Formula	Space group	Case	Functional	Remark	Result
amorphous Ga-Zn oxide (Ga:Zn = 2:1)	-	O atom (of those within 4 Å) whose 1s level changes most at interstitial H (charge -1)	r²SCAN	such values missed their lab check; a learned potential made the glass; some sites include a lasting rearrangement of the glass; most sites probably have a lower form	size of the quadrupole coupling C_Q of ¹⁷O (mean over the 7 sites where it's bonded to 3 Ga) 5.28 MHz; size of the quadrupole coupling C_Q of ¹⁷O (mean over the 4 sites where it's bonded to 1 Ga and 2 Zn) 4.55 MHz
gas-phase reaction HfFI3 + HI → HfI4 + HF	-	-	transition-state theory with Eckart tunneling on PW6B95-D3(BJ)//ωB97X-D3(BJ)	the same calculation in ωB97M-V missed its lab check on rates	log10 of the rate constant in cm³ molecule⁻¹ s⁻¹ (100 °C, high-pressure limit) -19.6; log10 of the rate constant in cm³ molecule⁻¹ s⁻¹ (200 °C, high-pressure limit) -18.4; log10 of the rate constant in cm³ molecule⁻¹ s⁻¹ (300 °C, high-pressure limit) -17.6; log10 of the rate constant in cm³ molecule⁻¹ s⁻¹ (400 °C, high-pressure limit) -17.0
InP (indium phosphide)	F-43m	(110) cleavage through a layer of interstitial H, areal density of H 2.03 per nm² (1 every 2 planar primitive cells), neutral cell, cut across a 2.09 Å interlayer gap, mixed In/P termination on each face	r²SCAN	not checked against measurements	change in the relaxed work of separation per H atom (its segregation energy from the crystal to the new surface, negative if it embrittles) -1.42 eV; relative change in the relaxed work of separation (from the pure crystal's) -32.1 %; relaxed work of separation (both faces together) 0.976 J/m²
WC (tungsten carbide)	P-6m2	vacancy-assisted cadmium migration, C-site substitutional–vacancy pair, vacancy also on the C site	PBEsol on r2SCAN geometries	the same calculation in r2SCAN missed its lab check; an upper bound	activation energy of diffusion at a fixed vacancy concentration 2.42 eV
individual carbon adatom on the surface of monolayer 1T-SnS2	-	-	GGA-PBEsol	the same calculation in r2SCAN+rVV10 missed its lab check on barriers; the adatom is metastable, as it's lower once it enters or rearranges the surface; it may sink or react before it hops	hopping diffusion barrier in the easiest direction 1.734 eV
amorphous In-Zn mixed oxide with a molar In-to-Zn ratio of 2:1	-	H atom (of a hydroxyl; nearest O at 0.970 and 2.15 Å; its O has In at 2.21 Å (which has 6 O), In at 2.27 Å (5 O)) at interstitial H (charge -1; as a hydroxyl; nearest metals Zn at 2.3 Å, In at 2.5 Å, In at 2.7 Å, In at 2.8 Å and In at 2.9 Å)	HSE06 on r2SCAN geometries	such values missed their lab check, which had only other elements; a learned potential made the glass; it may ionize in a larger cell; metals trap two of the electrons, and in HSE06 such forms are almost never as stable as charge +1	quadrupole coupling C_Q of ²H 0.281 MHz; field-gradient asymmetry η 0.05
bare 4H-SiC(11-20)	-	surface C atom (bonded to 3 Si, and to Hf of the adsorbate; level with the adsorbate-free surface's top heavy atom) beside intact adsorbed Hf(NMe2)4, adsorbate coverage of 0.93 per nm²	HSE06 ΔSCF on r2SCAN+rVV10 geometries	its lab check passed, but had no case like this; partly dissociated, with a bond stretched by over 18%	core-level C 1s binding energy (from the vacuum level of the adsorbate-free surface, calibrated to one measured line) 288.04 eV; core-level C 1s binding-energy shift (relative to the substrate's own line) 0.14 eV
N-site dangling bond with two Si back-bonds occupied by S instead of N, near the Si3N4/Si(001) interface	-	0.4 Å into the a-Si3N4 from interface 1	HISS	one site in one model; the defect moves or rebonds away from this site; its depth differs with its charge; not checked against measurements	passivation reaction energy (negative if exothermic) exchanging atoms with orthorhombic S8 and N2 molecules (Fermi level at mid-gap of Si) 0.75 eV
reaction TiI4(g) + 3/2 Si3H8(g) → TiSi2(s) + SiI4(g) + 3 H2(g) + 3/2 SiH4(g)	-	-	CCSD(T) with measured sublimation enthalpies and rev-vdW-DF2's formation energy of the solid	-	reaction enthalpy at 298 K -1.16 eV
the gas-phase ligand exchange ZrF4 + SiH2Cl2 → ZrHF3 + SiHCl2F	-	-	PBE0-D3(BJ)//ωB97X-D3(BJ)	not checked against measurements	transition-state enthalpy at 298 K (relative to the separated reactants, singlet path, step 1 of 2) 68.8 kJ/mol
substitutional Cu on an Mo site at the coincidence interface between tetragonal MoSi2(110) and N-terminated hexagonal wurtzite AlN(000-1)	-	solute coverage 1 atom per 0.71 nm², 4:9 coincidence cell, 0.1° rotation, AlN strained -2.8% and -3.1%	r²SCAN	not checked against measurements; an idealized interface, with no sites tried inside the AlN	segregation energy from a substitutional site in bulk MoSi2 (negative if bound) (most stable site) -2.47 eV
nitrogen-substituted Hf0.5Zr0.5O2 in the antipolar orthorhombic Pbca structure (3.12% of anion sites substituted, compensating vacancies on 1.56% of oxygen sites)	-	on a (111) polar-phase template at 0% epitaxial strain, in its own energetically favored orientation, one Hf16Zr16O61N2 quasirandom configuration	GGA-PBEsol	not checked against measurements	shortest edge of the pseudocubic cell 5.031 Å; middle edge of the pseudocubic cell 5.072 Å; longest edge of the pseudocubic cell 5.232 Å
C (carbon)	Fd-3m	pair made of boron at a substitutional site and tin at a substitutional site, charge +1, atom: C with 1 B at 1.53 Å, 3 C at 1.54 to 1.59 Å and 1 Sn at 2.48 Å, 1.5 Å from the defect	HSE06 ΔSCF on r2SCAN geometries	such values missed their lab check; one k-point can split like atoms by about 0.3 eV	core-level C 1s binding-energy shift (relative to the perfect crystal) 0.64 eV
initially bare Cu(111), then modified (added O: 9.1 per nm²)	-	recoil ejection of O from the surface, kick along the outward normal to the O atom, which has 3 O-Cu bonds to the surface and is outermost, 0.66 nm² cell at 0 K	r²SCAN	-	mean length of its O-Cu bonds to the surface (before the kick) 1.83 Å; Bader charge of the kicked O (before the kick) -0.99 e; mean Bader charge of the Cu bonded to it (before the kick) 0.62 e
zincblende gallium arsenide	F-43m	pair made of an arsenic-on-gallium antisite defect and tin replacing gallium, charge 0, spin 1/2, about Cs symmetry, nucleus: As with 3 Ga at 2.44 to 2.45 Å and 1 As at 2.51 Å, 2.51 Å from the atom with the most spin	DD-PBE0 on HSE06 geometries	-	quadrupole coupling eQVzz/h of ⁷⁵As 51.6 MHz; net spin on the atom (in its Voronoi cell) 0.091 electrons
the aqueous cleavage of the Ge-O bond of GeH2(GeH3)-OH (a cluster model of germanium) by acid hydrolysis with H3O⁺	-	3 further explicit waters, etchant at 1 mol/L, associative path	PBE0-D3(BJ)/SMD//B3LYP-D4	this method missed its lab check; the change with temperature is unreliable; rough, as its top isn't a saddle	log10 of the Eyring rate per bond in s⁻¹ (80 °C, 1 mol/L of etchant) 7.3; log10 of the Eyring rate per bond in s⁻¹ (160 °C, 1 mol/L of etchant) 6.8